AlGa<sub>2</sub>N<sub>2</sub>P in Imm2, (100) biaxial strain, ε = +1.5%; HSE06; longest Ga–X distance (X = first-shell neighbor): 2.026 angstrom; out-of-plane strain normal to (100): -0.751 %
Ga<sub>2</sub>In<sub>2</sub>PSb<sub>3</sub> in Cm, pressurized to 4.5 GPa; r2SCAN; longest Ga–X distance (X = first-shell neighbor): 2.620 angstrom; ΔV/V: -6.874 %
GaCl<sub>2</sub>I in P-1, pressurized to 0.5 GPa; HSE06+D3; longest Ga–X distance (X = first-shell neighbor): 2.136 angstrom; ΔV/V: -6.957 %
GaIn<sub>3</sub>SeS<sub>3</sub> in Pm, (001) biaxial strain, ε = -3%; HSE06; longest Ga–X distance (X = first-shell neighbor): 2.680 angstrom; out-of-plane strain normal to (001): 0.829 %
Ga<sub>3</sub>AuCa<sub>2</sub> in Cm; r2SCAN (remark: doubtful: two programs disagree under PBEsol); longest Ga–X distance (X = first-shell neighbor): 3.323 angstrom
AlGa<sub>4</sub>In<sub>2</sub>P<sub>7</sub> in Imm2, uniaxial strain ε = +1% along [100]; r2SCAN; longest Ga–X distance (X = first-shell neighbor): 2.391 angstrom; mean transverse normal strain: -0.237 %
GaSc<sub>2</sub>YN<sub>4</sub> in Cmmm, (001) biaxial strain, ε = -1.6%; r2SCAN; longest Ga–X distance (X = first-shell neighbor): 2.249 angstrom; out-of-plane strain normal to (001): 0.948 %
Sc2GaN3 in Immm, -1.2% biaxial strain in the (001) plane; r2SCAN; longest Ga–X distance (X = first-shell neighbor): 2.219 angstrom; out-of-plane strain normal to (001): 0.622 %